At the DFT (r2SCAN) level, Sc2CrAgC (P4/mmm) shows a Vzz at the Sc nucleus of -7.44 ×10²¹ V/m², a ηQ(Sc) of 0.22, a magnitude of CQ(Sc) of 39.6 MHz, a frequency of the uppermost Sc NQR line of 8.43 MHz, a Vzz at the Cr nucleus of -15.2 ×10²¹ V/m² and a ηQ(Cr) of 0.00.

According to r2SCAN+rVV10, trigonal ordered K₀.₅Li₀.₅AlI₄ (P3̄) has a Vzz at the K nucleus of -0.018 ×10²¹ V/m², a ηQ(K) of 0.00, a magnitude of CQ(K) of 0.026 MHz, a frequency of the uppermost K NQR line of 0.013 MHz, a Vzz at the Li nucleus of 0.00 ×10²¹ V/m² and a Vzz at the Al nucleus of -0.184 ×10²¹ V/m².

According to DFT (r2SCAN), orthorhombic perovskite O₃ScSm has a Vzz at the Sc nucleus of -1.01 ×10²¹ V/m², a ηQ(Sc) of 0.81, a magnitude of CQ(Sc) of 5.38 MHz and a frequency of the uppermost Sc NQR line of 1.07 MHz.

According to DFT (r2SCAN), Cs₂CuF₆K double perovskite has a Vzz at the Cs nucleus of 0.00 ×10²¹ V/m², a Vzz at the K nucleus of 0.007 ×10²¹ V/m², a ηQ(K) of 0.00, a magnitude of CQ(K) of 0.011 MHz, a frequency of the uppermost K NQR line of 0.005 MHz and a Vzz at the Cu nucleus of 0.00 ×10²¹ V/m².

At the DFT (r2SCAN) level, hexagonal Al₃CrSi₂Y₃ (P6̄2m) shows a Vzz at the Y nucleus of -2.75 ×10²¹ V/m², a ηQ(Y) of 0.86, a Vzz at the Cr nucleus of -2.19 ×10²¹ V/m², a ηQ(Cr) of 0.24, a magnitude of CQ(Cr) of 7.96 MHz and a frequency of the uppermost Cr NQR line of 4.02 MHz.

According to DFT (r2SCAN), rhombohedral In₂ScY₄ (R3̄m) has a Vzz at the Sc nucleus of -0.22 ×10²¹ V/m², a ηQ(Sc) of 0.00, a magnitude of CQ(Sc) of 1.17 MHz, a frequency of the uppermost Sc NQR line of 0.250 MHz, a Vzz at the In nucleus of 0.54 ×10²¹ V/m² and a ηQ(In) of 0.00.

At the DFT (r2SCAN) level, Cs2U3OsO12 (R-3m) shows a Vzz at the Cs nucleus of 0.73 ×10²¹ V/m², a ηQ(Cs) of 0.07, a magnitude of CQ(Cs) of 0.061 MHz and a frequency of the uppermost Cs NQR line of 0.013 MHz.

At the DFT (r2SCAN) level, rhombohedral V₇W (R3̄m) shows a Vzz at the W nucleus of -5.03 ×10²¹ V/m² and a ηQ(W) of 0.00.

At the r2SCAN+rVV10 level, Zn2PtBr8 (C2/m) shows a Vzz at the Zn nucleus of -4.18 ×10²¹ V/m², a ηQ(Zn) of 0.76, a magnitude of CQ(Zn) of 12.3 MHz and a frequency of the uppermost Zn NQR line of 3.39 MHz.

According to DFT (r2SCAN), Ni2RhSb6 (P-31m) has a Vzz at the Sb nucleus of 18.1 ×10²¹ V/m², a ηQ(Sb) of 0.17, a magnitude of CQ(Sb) of 238 MHz and a frequency of the uppermost Sb NQR line of 70.8 MHz.

According to DFT (r2SCAN), orthorhombic CoPSe (Pca2₁) has a Vzz at the Co nucleus of -3.29 ×10²¹ V/m², a ηQ(Co) of 0.18, a magnitude of CQ(Co) of 33.4 MHz, a frequency of the uppermost Co NQR line of 7.14 MHz, a Vzz at the P nucleus of 9.93 ×10²¹ V/m² and a ηQ(P) of 0.01.

According to DFT (r2SCAN), rhombohedral AlCa₂Mg₃ (R3̄m) has a Vzz at the Ca nucleus of -0.81 ×10²¹ V/m², a ηQ(Ca) of 0.00, a magnitude of CQ(Ca) of 0.803 MHz, a frequency of the uppermost Ca NQR line of 0.172 MHz, a Vzz at the Mg nucleus of -0.24 ×10²¹ V/m² and a ηQ(Mg) of 0.71.

According to DFT (r2SCAN), orthorhombic Mn₃NiP₂ (Pmc2₁) has a Vzz at the Ni nucleus of 0.19 ×10²¹ V/m², a ηQ(Ni) of 0.35, a magnitude of CQ(Ni) of 0.728 MHz and a frequency of the uppermost Ni NQR line of 0.371 MHz.

According to DFT (r2SCAN), tetragonal Cu₄GaScTiZn (P4/mmm) has a Vzz at the Zn nucleus of 1.01 ×10²¹ V/m², a ηQ(Zn) of 0.00, a magnitude of CQ(Zn) of 2.97 MHz, a frequency of the uppermost Zn NQR line of 0.890 MHz, a Vzz at the Ga nucleus of -0.39 ×10²¹ V/m² and a ηQ(Ga) of 0.00.

At the DFT (r2SCAN) level, monoclinic Cr₅InSe₈ (Cm) shows a Vzz at the In nucleus of -0.95 ×10²¹ V/m², a ηQ(In) of 0.45, a magnitude of CQ(In) of 17.7 MHz and a frequency of the uppermost In NQR line of 2.90 MHz.

At the DFT (r2SCAN) level, orthorhombic AlGa₂Ge₂IrSc₃ (Amm2) shows a Vzz at the Ga nucleus of -8.59 ×10²¹ V/m², a ηQ(Ga) of 0.52, a magnitude of CQ(Ga) of 35.5 MHz, a frequency of the uppermost Ga NQR line of 18.5 MHz, a Vzz at the Al nucleus of -3.33 ×10²¹ V/m² and a ηQ(Al) of 0.44.

At the DFT (r2SCAN) level, monoclinic B₅Ru₃Sr₂ (C2) shows a Vzz at the Sr nucleus of -8.73 ×10²¹ V/m², a ηQ(Sr) of 0.32, a magnitude of CQ(Sr) of 64.4 MHz and a frequency of the uppermost Sr NQR line of 10.6 MHz.

According to DFT (r2SCAN), ScIrZn (Cmcm) has a Vzz at the Sc nucleus of 3.07 ×10²¹ V/m², a ηQ(Sc) of 0.05, a magnitude of CQ(Sc) of 16.3 MHz, a frequency of the uppermost Sc NQR line of 3.50 MHz, a Vzz at the Zn nucleus of 9.98 ×10²¹ V/m² and a ηQ(Zn) of 0.19.

At the DFT (r2SCAN) level, tetragonal B₄Co₄TaY (P4/mmm) shows a Vzz at the Y nucleus of -7.62 ×10²¹ V/m², a ηQ(Y) of 0.00, a Vzz at the Ta nucleus of -23.9 ×10²¹ V/m², a ηQ(Ta) of 0.00, a magnitude of CQ(Ta) of 1834 MHz and a frequency of the uppermost Ta NQR line of 393 MHz.

According to DFT (r2SCAN), trigonal Ca₂Ga₆In (P3̄m1) has a Vzz at the Ca nucleus of 0.33 ×10²¹ V/m², a ηQ(Ca) of 0.00, a magnitude of CQ(Ca) of 0.326 MHz, a frequency of the uppermost Ca NQR line of 0.070 MHz, a Vzz at the In nucleus of -2.73 ×10²¹ V/m² and a ηQ(In) of 0.00.

At the DFT (r2SCAN) level, tetragonal Mg₂RhZr (P4mm) shows a Vzz at the Zr nucleus of 1.94 ×10²¹ V/m², a ηQ(Zr) of 0.00, a magnitude of CQ(Zr) of 8.26 MHz, a frequency of the uppermost Zr NQR line of 2.48 MHz, a Vzz at the Rh nucleus of -5.18 ×10²¹ V/m² and a ηQ(Rh) of 0.00.

At the DFT (r2SCAN) level, monoclinic BCrFe (C2/m) shows a Vzz at the Cr nucleus of 0.94 ×10²¹ V/m², a ηQ(Cr) of 0.73, a magnitude of CQ(Cr) of 3.41 MHz, a frequency of the uppermost Cr NQR line of 1.85 MHz, a Vzz at the Fe nucleus of -1.16 ×10²¹ V/m² and a ηQ(Fe) of 0.94.

At the DFT (r2SCAN) level, hexagonal RuSc₃Te₂Zr₃ (P6̄2m) shows a Vzz at the Sc nucleus of -3.43 ×10²¹ V/m², a ηQ(Sc) of 0.60, a magnitude of CQ(Sc) of 18.3 MHz, a frequency of the uppermost Sc NQR line of 3.77 MHz, a Vzz at the Zr nucleus of -5.81 ×10²¹ V/m² and a ηQ(Zr) of 0.38.

At the r2SCAN+rVV10 level, La3YBi2 (P-4m2) shows a Vzz at the Y nucleus of -4.89 ×10²¹ V/m², a ηQ(Y) of 0.00, a Vzz at the Bi nucleus of -8.16 ×10²¹ V/m², a ηQ(Bi) of 0.07, a magnitude of CQ(Bi) of 83.3 MHz and a frequency of the uppermost Bi NQR line of 13.9 MHz.